DFT results

Pd2CuSn [P4/mmm], neutral vacancy on the copper sublattice (VCu), 32-atom cell, from the pure elements
functional: PET-OMat-S (machine-learned potential)
formation energy: 0.4 eV

Sc3S4 [I4/mmm], neutral vacancy on the scandium sublattice (VSc) (site 2 of 2), 35-atom cell, Sc-rich
functional: HSE
remark: doubtful: it includes the strain energy of another functional's geometry
formation energy: 2.8 eV

Sn4Ge3 [P1], neutral lithium at an interstitial site (Li_i), 28-atom cell, Ge-rich
functional: rev-vdW-DF2
formation energy: -0.4 eV

ordered Hg0.25Zn0.75S0.25Te0.75 [P3m1], neutral vacancy on the tellurium sublattice (VTe) (next to 3 Hg and 1 Zn), 32-atom cell, from the pure elements
functional: PET-OMat-S (machine-learned potential)
formation energy: 0.9 eV

ThCr2Si2-type SrCo2Si2, neutral vacancy on the silicon sublattice (VSi), 25-atom cell, from the pure elements
functional: r²SCAN
formation energy: 3.4 eV

Ti2ZrMoC4 [R3m], neutral vacancy on the carbon sublattice (VC) (next to 3 Mo and 3 Zr), 32-atom cell, from the pure elements
functional: HSE
remark: doubtful: it includes the strain energy of another functional's geometry
formation energy: 0.0 eV

AuCu2Sn3 [P6_3/mmc], neutral vacancy on the gold sublattice (VAu), 36-atom cell, from the pure elements
functional: vdW-DF2
remark: doubtful: it includes the strain energy of another functional's geometry
formation energy: -0.7 eV

disilicon carbide [P2/m], neutral vacancy on the carbon sublattice (VC) (next to 1 C), 24-atom cell, Si-rich
functional: LAK
remark: doubtful: it includes the strain energy of another functional's geometry
formation energy: 3.7 eV

Ag3In5Sn [Cm], neutral Ag-on-In antisite (site 3 of 5), 27-atom cell, from the pure elements
functional: SCAN+rVV10
remark: doubtful: it includes the strain energy of another functional's geometry
formation energy: 0.1 eV

Sc4Zn3Si [R-3m], neutral vacancy on the zinc sublattice (VZn) (next to 8 Sc and 6 Zn), 32-atom cell, from the pure elements
functional: GGA-PBEsol
formation energy: 2.0 eV

Sc7P3 [P6_3mc], neutral vacancy on the scandium sublattice (VSc) (site 1 of 3), 40-atom cell, Sc-rich
functional: r²SCAN
formation energy: 2.7 eV

Zr3Rh2AuAl3 [P-62m], neutral vacancy on the aluminum sublattice (VAl), 27-atom cell, from the pure elements
functional: GGA-PBEsol
formation energy: 2.3 eV

Fe4NiGa2 [R-3m], neutral Ni-on-Fe antisite (next to 7 Fe, 4 Ga and 3 Ni), 28-atom cell, from the pure elements
functional: r²SCAN
formation energy: -0.3 eV

Ge10Si5C [Pm], neutral vacancy on the germanium sublattice (VGe) (site 6 of 10), 64-atom cell, from the pure elements
functional: LDA
remark: doubtful: it includes the strain energy of another functional's geometry
formation energy: 2.1 eV

VWRu6 [P-6m2], neutral tungsten antisite on the ruthenium site (W_Ru) (site 2 of 2), 24-atom cell, from the pure elements
functional: GGA-PBEsol
formation energy: 0.2 eV

Zr2PdGe2 [P4/mbm], neutral germanium antisite on the palladium site (GePd), 30-atom cell, from the pure elements
functional: r²SCAN
formation energy: 2.2 eV

Ba3Sr2Ca [Cmmm], neutral barium antisite on the strontium site (BaSr), 24-atom cell, from the pure elements
functional: GGA-PBEsol
formation energy: 0.0 eV

InAlO3 [R3], neutral vacancy on the aluminum sublattice (VAl) (site 1 of 2), 40-atom cell, from the pure elements
functional: GGA-PBEsol
formation energy: 12.3 eV

Ba2IrO4 [I4/mmm], neutral vacancy on the iridium sublattice (VIr), 35-atom cell, from the pure elements
functional: MACE-MPA-0 (machine-learned potential)
formation energy: 0.3 eV

NbSi4C5 [P3m1], neutral lithium at an interstitial site (Li_i), 70-atom cell, from the pure elements
functional: GGA-PBEsol
formation energy: 0.5 eV

Fr2PtH4 [I4/mmm], neutral vacancy on the francium sublattice (VFr), 28-atom cell, from the pure elements
functional: r²SCAN
formation energy: 3.8 eV

Ta2Ni5 [C2/c], neutral Ta interstitial, 28-atom cell, Ni-rich
functional: r²SCAN+rVV10
formation energy: 6.1 eV

Hf3GaN2 [P6_3/mmc], neutral carbon at an interstitial site (C_i), 48-atom cell, from the pure elements
functional: PET-MAD-S 1.6 (machine-learned potential)
formation energy: 1.4 eV

La2Pt8P [Cm], neutral Pt vacancy (site 1 of 5), 33-atom cell, from the pure elements
functional: PET-OMat-S (machine-learned potential)
formation energy: 1.3 eV

Y6SiTe3S2 [C2/m], neutral vacancy on the yttrium sublattice (VY) (site 2 of 2), 36-atom cell, from the pure elements
functional: PET-OMat-S (machine-learned potential)
formation energy: 1.9 eV

Sc5RhPd4 [P4/mmm], neutral Sc-on-Pd antisite (14-fold site), 40-atom cell, from the pure elements
functional: r²SCAN
remark: doubtful: a label or description may not fit the structure that was computed
formation energy: 2.6 eV

ordered Zr0.5Ti0.5Zn2 [F-43m], neutral vacancy on the zinc sublattice (VZn), 24-atom cell, from the pure elements
functional: SevenNet-l3i5 (machine-learned potential)
formation energy: 1.3 eV

RuAgO4 [C2/c], neutral vacancy on the ruthenium sublattice (VRu), 24-atom cell, from the pure elements
functional: TM
remark: doubtful: it includes the strain energy of another functional's geometry
formation energy: 9.1 eV

Nb6VPt [I4/mmm], neutral niobium antisite on the platinum site (Nb_Pt), 32-atom cell, from the pure elements
functional: HSE
remark: doubtful: it includes the strain energy of another functional's geometry
formation energy: 1.4 eV

IrCu7 [P4/mmm], neutral vacancy on the copper sublattice (VCu) (site 3 of 4), 32-atom cell, Cu-rich
functional: r²SCAN
formation energy: 1.5 eV

Pb8S5Se3 [Pmm2], neutral Se interstitial, 32-atom cell, from the pure elements
functional: r²SCAN
formation energy: 1.6 eV

BaCrNiAs2 [I-4m2], neutral Cr vacancy, 25-atom cell, from the pure elements
functional: r²SCAN
remark: doubtful
formation energy: 1.3 eV